Computed values

Task: estimate the r2SCAN+rVV10 result for ZrO2:(Zn,Mo) in the polar Pca2₁ phase, on 3.12% and 3.12% of cation sites respectively (stress-free, one quasi-random Zr30ZnMoO64 cell) (remark: not checked against measurements).
Answer: a 5.269 angstrom, lattice parameter b 5.052 angstrom and cell parameter c 5.078 angstrom

Q: What does GGA-PBEsol give for the 8-formula-unit perovskite CaTiO3 cell containing 1 Ca in place of Ti and 1 vacant O site (lowest arrangement found, stress-free, space group P1, pseudocubic axes a ≤ b ≤ c, single domain at 0 K and fixed strain) (remark: the same calculation in r2SCAN+rVV10 missed its lab check; the cell is polar, so this may be a frozen ferroelectric's response; r2SCAN+rVV10 overestimates undoped CaTiO3's permittivity)?
A: The average total (electronic + ionic) dielectric constant is 90.7, the static dielectric constant along a is 147, the static relative permittivity along the b axis is 47.3 and the static k value in the c direction is 78.2.

Q: What does PBE0-D3(BJ) on r2SCAN+rVV10 geometries give for one HF molecule in hydrogenated amorphous carbon (a-C:H, 36 at.% H, C96H54 cell) (at one cell's lowest site, centred 2.38 Å from the nearest atom of the undisturbed glass, closest contact H to C 2.12 Å) (remark: not checked against measurements; the glass is a bond-switching model)?
A: The solution energy (relative to the free gas, negative if bound) is -0.47 eV.

Task: estimate the r2SCAN meta-GGA result for an O atom (bonded to 1 In, 1 Ga and 2 Zn; 2.76 Å from the defect) at interstitial H (charge -1; as H on metal; nearest metals Zn at 1.8 Å, Ga at 1.8 Å, In at 2.1 Å, In at 2.7 Å and Zn at 3.1 Å) in amorphous InGaZnO4 (remark: not checked against measurements; a learned potential made the glass; usually not the lowest form at this charge; without the cell's charged background, about 0.2 eV higher per unit of positive charge; with the core hole its sign may differ).
Answer: initial-state chemical shift of the O 1s binding energy from its mean in the defect-free film -0.29 eV and defect-induced initial-state shift in the O 1s binding energy of the same atom -0.16 eV

Q: What does HSE06 on r2SCAN geometries give for an In atom (bonded to 5 O; 3.67 Å from the defect) at interstitial H (charge -1; as H on metal; nearest metals Zn at 1.7 Å, In at 1.8 Å, Zn at 2.6 Å, Ga at 3.2 Å and Zn at 3.2 Å) in amorphous phase of In-Ga-Zn-O with 1:1:4 cation stoichiometry (remark: such values missed their lab check, which had only other elements; a learned potential made the glass; usually not the lowest form at this charge)?
A: The nuclear quadrupole interaction constant C_Q(¹¹⁵In) is -290 MHz.

Q: What does LAK on r2SCAN geometries give for a Ga atom (neighbours O at 1.89, 1.89, 1.99, 2.04 and 2.06 Å; nearest metal Ga at 2.82 Å; 2.1 Å from the defect) at an O vacancy holding one H (charge 0; as H on metal; the missing O was bonded to 2 Ga and 2 Zn; nearest metals Ga at 1.9 Å, Zn at 2.1 Å, Ga at 2.1 Å, Zn at 3.2 Å and Ga at 3.2 Å) in amorphous Ga-Zn mixed oxide with a molar Ga-to-Zn ratio of 2:1 (remark: a learned potential made the glass; this form is never the stable one in HSE06)?
A: The integrated s spin density within the atom's PAW sphere is 0.002 electrons, the p-orbital spin population in the atom's PAW sphere is 0.002 electrons and the d component of the site-projected spin magnetisation (PAW sphere) is 0.003 electrons.

Q: What does transition-state theory on r2SCAN+rVV10 give for the reaction Mo(CO)6 → Mo(CO)5* + CO at a full inhibitor layer of pivalic acid (bound by tBuCOOH + OH* → C5H9O2* + H2O; 2.8 per nm²), less one molecule per cell, on amorphous SiO2 surface bearing 4.1 OH groups per nm² (1.45 nm² cell, gas at 10 Pa) (remark: not checked against measurements; one patch of a glass that a learned potential made; the slab has a lower form; with estimated vibrations)?
A: The log10 of the frequency factor for reaction of the adsorbed molecule in s⁻¹ at 250 °C is 13.0 and the base-10 logarithm of the unimolecular rate constant from the adsorbed state in s⁻¹ at 250 °C is -0.3.

Q: What does r2SCAN meta-GGA give for an O atom (bonded to 1 In and 2 Ga; 2.66 Å from the defect) at an O vacancy (charge 0; the missing O was bonded to 4 Ga; nearest metals Ga at 1.3 Å, Ga at 1.6 Å, Ga at 2.3 Å, Ga at 2.3 Å and Ga at 3.4 Å) in amorphous In-Ga mixed oxide with a molar In-to-Ga ratio of 1:5 (remark: not checked against measurements; a learned potential made the glass; with the core hole its sign may differ)?
A: The initial-state chemical shift of the O 1s binding energy from its mean in the defect-free film is 0.08 eV and the defect-induced initial-state shift in the O 1s binding energy of the same atom is 0.07 eV.

Q: What does transition-state theory on r2SCAN+rVV10 give for the reaction C4H7O* + H2O → butanal + OH* at a full inhibitor layer of butanal (bound by butanal → C4H7O* + ½ H2; 4.0 per nm²) on W (110), bare (1.48 nm² cell, gas at 10 Pa) (remark: this method missed its lab check on layers' densities and losses; a higher saddle may lie on the way; other bonds change too; the loss may only thin the layer)?
A: The log10 of the site-normalized net reaction rate in s⁻¹ at 150 °C, with competing channels neglected is -7.5, the log10 of the site-normalized net reaction rate in s⁻¹ at 250 °C, with competing channels neglected is -6.0, the log10 of the site-normalized net reaction rate in s⁻¹ at 350 °C, with competing channels neglected is -5.0 and the log10 of the site-normalized net reaction rate in s⁻¹ at 450 °C, with competing channels neglected is -4.2.

Q: What does LAK + Landauer transport give for H at the Σ3 (112)[1-10] symmetric tilt grain boundary (coherent twin) in bcc Mo (interstitial, 8.22 solute atoms per nm²) (remark: the same calculation in r2SCAN missed its lab check on pure metals' clean boundaries; the functionals differ widely on the added resistance)?
A: The excess specific resistance relative to the clean boundary is 0.068 fΩ m², the RA is 0.735 fΩ m², the average probability of electron reflection is 45.8 % and the specific Landauer conductance (per unit area) is 0.6237 ×10¹⁵ S/m².

Task: estimate the ωB97M-V//r2SCAN+rVV10 result for XeF2 adsorbate on a clean TiO2(101) substrate (anatase phase) (coverage 0.86 per nm², intact) (remark: not checked against measurements; at best metastable, as a reacted form is lower in r2SCAN+rVV10).
Answer: adsorbate binding energy Eb (more negative = stronger binding) -0.90 eV

Task: estimate the ωB97X-D3(BJ) result for gaseous MoS2⁺ (doublet, cation of: molybdenum disulfide).
Answer: Hirshfeld charge on Mo 0.90 e, Hirshfeld (stockholder) charge of each S atom 0.05 e, spin population (Hirshfeld) of the molybdenum atom 1.23 and per-atom S Hirshfeld spin population -0.11